Computed values

second saddle point on the aqueous H3PO4 pathway breaking the W-N bond of WO2(OH)-NHWO2OH, a cluster model of a surface-oxidised nitride of W, 3 further explicit waters, etchant at 1 mol/L, a path on which the metal first binds the new group; at this point: W-O forms / B3LYP-D4/C-PCM / d(W–N) for the bond to the leaving group: 2.197 Å / abs(ν_imag): 96 cm^-1 / length of the partially formed W-O bond: 2.840 Å / angle of the bond being formed to the leaving-group bond: 72 deg
zincblende SiGe (space group F-43m), manganese substituting for silicon, an ordered alloy, charge 0, spin 3/2, about C3v symmetry, nucleus: Si with 4 Ge at 2.40 to 2.41 Å, 3.92 Å from the atom with the most spin, mean of 6 alike / PBEsol on HSE06 geometries (remark: may be spin-contaminated; sensitive to the k-mesh) / net spin within the atom's Voronoi cell: -0.012 electrons
IM2 in H2O-driven scission of the Si–N bond of the SiCN model cluster SiF3–N(CH3)2 in water, 3 further explicit waters, in pure water, associative path; at this point: adduct / B3LYP-D4/C-PCM / d(Si–N) for the bond to the leaving group: 1.756 Å / new-bond length d(Si–O): 1.703 Å / angle θ between the newly formed bond and the bond to the leaving group (LG): 120 deg
bare a-InGaZnO4, band of the umbrella of CH3 bonded to two Zn (mixed with the umbrella of CH3 bonded to Ga; one mode per cell) at the reacting site after the step AlMe2* → AlMe* + Me* (earlier: AlMe3 monomer dissociates at its bond to Me), 1.2 nm² cell / r2SCAN+rVV10 (remark: one small patch, and a learned potential made the glass; the product may have lower forms) / weight of the assigned motion in the band: 65 %